Computed values

| Formula | Space group | System | Theory | Remark | Result |
|---|---|---|---|---|---|
| Ge monovacancy near the interface between SiO2 and Ge(001) | - | 4.9 Å into the Ge from interface 1, at a site bonded to 4 Ge | HSE06 hybrid DFT | one site in one model | net spin moment of the cell at charge -3 1 μ_B; shortest Ge···Ge separation across the vacancy, charge state -3 3.04 Å; Hirshfeld spin population of the most spin-polarized atom, Ge, charge state -3 0.24 μ_B |
| interstitial O atom close to the interface of amorphous SiO2 with single-layer MoS2 | - | 7.8 Å into the amorphous SiO2 from interface 2, bonded to 1 O + 1 Si at charge 0, bonded to 2 Si at charge -2, Fermi level at the VBM of monolayer MoS2, against O2 molecules | HSE06+D3(BJ) | one site in one model; not checked against measurements | defect formation energy in charge state 0 1.35 eV; defect formation energy in charge state -1 2.59 eV; defect formation energy in charge state -2 3.41 eV |
| TaN | P-6m2, no. 187 | nitrogen-site gold, rich limits set by the pure elements or spontaneous vacancies, ignoring other compounds | r2SCAN meta-GGA | not checked against measurements; may not be converged with the cell's size | heat of solution of bulk gold at the Ta-rich limit 9.58 eV; heat of solution of bulk gold at the N-rich limit 12.23 eV |
| In–N bond cleavage in In(NH2)2(NH3)-NHIn(NH2)2(NH3) (a cluster model of InN) by HF together with H3O⁺ in aqueous solution | - | route starting with metal binding of the new group, in 1 M pre-associated etchant with 3 extra explicit solvent waters | r2SCAN-D4/SMD//B3LYP-D4 | this method missed its lab check; includes the metal's uptake of water; the metal may hold too few waters; forms with a further bridge, which can be much lower, were left out | Gibbs free energy of association of the separated reactants into the reactant complex at 25 °C -420.8 kJ mol⁻¹; ΔG‡(TS1) vs. separated reactants (In–F formation, 25 °C) -383.7 kJ mol⁻¹; G(intermediate) − G(separated reactants) at 25 °C (bond intact, new non-aqua ligand on the metal) -437.7 kJ mol⁻¹; Gibbs energy at 25 °C of the second transition state, where the indium–nitrogen bond breaks, referenced to infinitely separated reactants -354.2 kJ mol⁻¹; ΔG of the product complex vs. separated reactants (25 °C) -431.2 kJ mol⁻¹ |
| monoclinic HfO2 | P21/c | Li on Hf's site, charge -3, C1 symmetry, atom: the defect's Li, with 4 O as neighbours | HSE06 at r2SCAN's lattice | - | Einstein wavenumber ν̃_E in the stiffest direction with the remaining atoms held fixed 397 cm-1 |
| the gas-phase dissociative electron attachment e⁻ + Nb(vinyl)F4 → NbF4⁻ + C2H3 | - | - | CCSD(T)//ωB97X-D3(BJ) | not checked against measurements | Eth (thermochemical, 0 K) 1.04 eV |
| the gas-phase oxidative addition Rh(hfac)(CO) + Si2H6 → Rh(SiH3)2(hfac)(CO) | - | hfac: hexafluoroacetylacetonate | r2SCAN-D4//ωB97X-D3(BJ) | the same calculation in ωB97M-V missed its lab check on transition metals' reaction enthalpies; the bond is only partly broken in the product | ΔH_rxn at 298 K -228.7 kJ mol⁻¹ |
| CdCl2 on HfSe2 in antiparallel stacking halfway between AbC AcB and AbC BaC | - | anion positions in capital letters, lowest plane first, strained to remove the lattice mismatch | rev-vdW-DF2 | not checked against measurements; sensitive to the choice of valence shells | ΔE vs. AbC AcB stacking 16.30 meV per unit cell; interlayer spacing d (between the facing atomic planes) 3.181 Å |
| a-InGaZnO (In:Ga:Zn = 1:1:4) | - | Zn atom (bonded to 4 O; 3.74 Å from the defect) at an O vacancy (charge 0; the missing O was bonded to 4 Zn; nearest metals Zn at 1.6 Å, Zn at 1.7 Å, Zn at 1.8 Å, Zn at 1.8 Å and Ga at 3.5 Å) | r2SCAN meta-GGA | such values missed their lab check; a learned potential made the glass | ⁶⁷Zn quadrupole coupling constant (C_Q) -16.3 MHz; EFG tensor asymmetry 0.88 |
| gas-phase abstraction SiH(N(CH3)2)3 + Br → Si(N(CH3)2)3 + HBr | - | - | ωB97X-D3(BJ) | - | length of the reacting Si–H bond in the first reactant 1.49 Å; Si–H Mayer bond order in the first reactant (reacting bond) 0.97; Hirshfeld partial charge on the Si atom of the first reactant 0.41 e |
| the third transition state in the aqueous cleavage of the Si-N bond of Si(SiH3)2(NH2)-NHSiH3 (a cluster model of silicon-rich nitride) by water (helped by H3PO4) | - | 3 further explicit waters, etchant at 1 mol/L, associative path; at this point: Si-O forms | ωB97M-V/SMD//B3LYP-D4 | - | WBI(Si–N_leaving) 0.46; partial charge on the central Si from IAO population analysis 0.96 e; IAO-derived partial atomic charge on the N being displaced -0.92 e; Wiberg bond index (WBI) for the incipient Si–O bond 0.12 |
| tungstenite (tungsten(IV) sulfide) | P63/mmc | pair made of C at the S position and C at the S position (CS–CS), 2H polytype, at the measured lattice, charge -1, D3h symmetry, atom: the other of the defect's two C, with 1 C and 3 W as neighbours | r2SCAN meta-GGA | - | Einstein wavenumber ν̃_E in the stiffest direction with the remaining atoms held fixed 698 cm-1; Einstein wavenumber along the intermediate principal axis (all other atoms fixed) 694 cm-1; lowest principal Einstein frequency of the atom with the rest of the lattice held fixed 589 cm-1 |
| GaN (gallium mononitride) | - | pair made of Cd at the Ga position and Fe at the Ga position (CdGa–FeGa), charge 0, spin 2, about C1 symmetry, nucleus: Cd with 4 N at 2.16 to 2.24 Å, part of the defect, 3.2 Å from the atom with the most spin | DD-PBE0 on HSE06 geometries | the isotropic part lacks core polarization | isotropic hyperfine parameter a(¹¹¹Cd) -37.7 MHz; ¹¹¹Cd dipolar hyperfine constant A_dip (A∥ = A_iso + 2A_dip) 2.03 MHz |
| wurtzite AlN co-doped with Sr (12.5% of cation sites) and Si (12.5% of cation sites) | - | zero stress, single Al36Sr6Si6N48 SQS, lowest-energy unconstrained switching path found, 48 f.u. reversed | DFT-LDA | not checked against measurements | polarization reversal barrier 61.3 meV per formula unit |
| β-Si3N4(0001) with 6.0 NH2 and 6.0 NH per nm² | - | etch step (*N)2(*NH)Ti(NH2) + HCl(g) → (*N)2(*NH)TiCl + NH3(g) (HCl replacing NH2; Ti in place of the reacting Si atom), 1.50 nm² cell | r2SCAN+rVV10 | this method missed its lab check on barriers; a higher saddle may lie on the way; the saddle covers only a later part of the step | Ea from the start of the path 0.11 eV; TS energy relative to isolated reactants -1.39 eV; ΔE_overall (maximum of later-state minus earlier-state energy, incl. desorption) 0.17 eV |
| GeO2 film on the Ge(001) substrate | - | Ge atom (bonded to 1 H at 1.51 Å, 1 O at 1.78 Å and 2 Ge at 2.41 to 2.42 Å; bonded to the added H; 1.0 Å into the Ge from the interface) at interstitial H (charge -1; 0.1 Å into the amorphous GeO2 from the interface) in a stack | HSE06 hybrid DFT | one small model of the interface; includes a wider rearrangement of the stack; atoms move off their sites | ground-state IAO charge of Ge 0.58 e |